compound; space group; case; method; remark; result
Ga4NPAs2; R3m; -; r²SCAN; -; cell volume per atom 19 Å³/atom
Pb2Zr2N3I3; Pmm2; -; GGA-PBE; -; formation energy from the elements -0.3 eV per atom
SrSnTe3; P63/mmc; -; rSCAN; -; density of states within about 0.2 eV of the Fermi energy 0.644 states/eV per atom
Ga2Al3Sb5; Cm; (001)-plane biaxial strain: -4.5%, cell clamped out of plane; PET-OMat-S (machine-learned potential); -; "strain energy E_s 47.82 meV/atom; average in-plane stress (σ_xx + σ_yy)/2 (tensile > 0) -6.184 GPa"
La2MoN2O2; P-6m2; at 5 GPa; GGA-PBEsol; doubtful; magnetic moment per atom 0.2 Bohr magnetons per atom
GdScO3; Pnma; -1.5% uniaxial strain along [100]; rigid-ion Morse (force field); -; "strain energy E_s 2.195 meV/atom; uniaxial stress (+ tensile, − compressive) -3.683 GPa"
Hg2SeTe; P3m1; -; PET-MAD-S 1.6 (machine-learned potential); -; cell volume per atom 33 Å³/atom
AuGaH4; Cmmm; -; PBE+D3(BJ); -; "unit cell dimension a 5.488 Å; b-axis length 6.915 Å; c-axis length 3.434 Å; volumetric mass density 6.899 g/cm^3; mean nearest-neighbor separation 1.610 Å"
NbTiWSi6; P2; -; GGA-PBEsol; -; calculated VBM–CBM gap 0.0 eV
CrVO3; R3c; -; SevenNet-l3i5 (machine-learned potential); -; cell volume per atom 11 Å³/atom
Na2MnCoAs2; P-4m2; -; PET-OMat-S (machine-learned potential); -; "Voigt–Reuss–Hill shear modulus 26.81 GPa; polycrystalline Young's modulus (Hill) 65.98 GPa; second-order elastic constant C11 88.06 GPa; second-order elastic constant C12 19.22 GPa; second-order elastic constant C13 26.76 GPa; second-order elastic constant C33 53.00 GPa"
Ga2Al2NP3; Cm; -; GFN1-xTB (tight binding); -; cell volume per atom 19 Å³/atom
InGaAs2; P3m1; -; PET-OMAD-S (machine-learned potential); -; bulk modulus B 58 GPa
Pd2SiGe; Pmc21; same cell size and shape as Ni2SiGe; GGA-PBE; -; density of states within about 0.2 eV of the Fermi energy 0.192 states/eV per atom
NaBeAs; P63/mmc; started as P63mc; PET-MAD-S 1.6 (machine-learned potential); -; ΔE relative to P63/mmc 0.00 meV/atom
TiCrCo4; F-43m; -2.25% biaxial strain in the (001) plane, other dimensions held; PW91; -; "density of states within about 0.2 eV of the Fermi energy 1.394 states/eV per atom; spin polarisation in the vicinity of the Fermi level -10.86 %; largest on-site spin moment 2.573 Bohr magnetons"
SnGeO2; P4/nmm; +1% uniaxial strain along [110]; rev-vdW-DF2; -; cell volume per atom 16 Å³/atom
InBNP; Cm; -; GGA-PBEsol; -; formation energy from the elements 0.0 eV per atom
Mn3HgSeSTe2; P3m1; -; GGA-PBEsol; -; "volumetric mass density 5.576 g/cm^3; mean nearest-neighbor separation 2.542 Å; unit cell dimension a 4.262 Å; c-axis length 13.85 Å; average Mn-site bond length (4 nearest neighbors) 2.581 Å"
GeSi5; P3m1; -; GGA-PBEsol; -; bulk modulus B 90 GPa
MgLa2O4; I4/mmm; -; LDA; -; hole effective mass (harmonic mean over directions) 1.913 m_e
ScIn3N4; Cm; -; HSE; -; calculated VBM–CBM gap 1.9 eV
monoclinic GaAlO3; C2/m; sheared by +2.25% between the [001] and [010] axes; GGA-PBEsol; -; hole effective mass (harmonic mean over directions) 4.026 m_e
W3Ta; P2/m; -; PET-MAD-S 1.6 (machine-learned potential); -; bulk modulus B 211 GPa
Sc4InAl3N8; C2/m; -; PET-OMat-S (machine-learned potential); without LO-TO splitting; ω_max(Γ) 677 cm⁻¹
211 MAX phase V2AlC; -; -; LDA; -; density of states within about 0.2 eV of the Fermi energy 0.534 states/eV per atom
AuZn2; I4/mmm; +1.5% [110] uniaxial strain; GGA-PBEsol; -; lowest ω_opt(Γ) (< 0 if imaginary) 105.5 cm⁻¹
Co6GeSi5; Pmm2; -; GGA-PBEsol; -; cell volume per atom 11 Å³/atom
Bi2Te2Se; R3m; -1.6% [1-100] uniaxial strain; PBE+D3(BJ); -; cell volume per atom 31 Å³/atom
Al2PAs; R3m; sheared by +1.2% between the [0001] and [1-100] axes; GGA-PBEsol; -; calculated VBM–CBM gap 1.2 eV
NaMgAlO3; C2/c; -; r²SCAN; -; m_e* 0.37 m_e
Pb2ZrTiO6; P4mm; -1% [001] uniaxial strain; GGA-PBE; -; cell volume per atom 14 Å³/atom